{"compound": "shorted Hf0.5Zr0.5O2-based FeCAP (Pca21 phase, (001) orientation) with MoSi2(001) electrodes terminated by silicon", "system": "8 cation planes thick, ordered alloy, tetragonal MoSi2 strained to fit the film, abrupt single-domain model, polarization counted from cubic fluorite, polarized from bottom to top, with one O moved from the film's outermost layer into the electrode at the bottom interface, one per 53 Å², neutral cell, planes counted from the interface that the polarization points away from", "method": "r2SCAN+rVV10", "remark": "not checked against measurements", "Fermi-level-referenced band shift from the defect at cation plane 7 [eV]": -0.05, "Fermi-level-referenced band shift from the defect at cation plane 8 [eV]": -0.02}
{"compound": "a shorted capacitor of polar (Pca21) Hf0.5Zr0.5O2 (001) between O-ended IrO2(100) electrodes", "system": "8 cation planes thick, ordered alloy, rutile IrO2 strained to fit the film, abrupt single-domain model, polarization counted from cubic fluorite, polarized from bottom to top, with one O moved from the film's outermost layer into the electrode at the top interface, one per 79 Å², neutral cell, planes counted from the interface that the polarization points away from", "method": "r2SCAN+rVV10", "remark": "not checked against measurements; an electrode reconstructed; the film became distorted at an interface", "Fermi-level-referenced band shift from the defect at cation plane 7 [eV]": 0.00, "Fermi-level-referenced band shift from the defect at cation plane 8 [eV]": 0.05}